{"compound": "the transition state of the gas-phase insertion CuI + SiF2 → Cu(SiF2I)", "system": "singlet path", "method": "ωB97X-D3(BJ)", "Cu-I distance (breaking bond) [Å]": 2.87, "Cu-I Mayer bond order (breaking bond)": 0.26, "Cu-Si distance (forming bond) [Å]": 2.20, "Cu-Si Mayer bond order (forming bond)": 0.99, "Si-I distance (forming bond) [Å]": 2.56, "Si-I Mayer bond order (forming bond)": 0.90}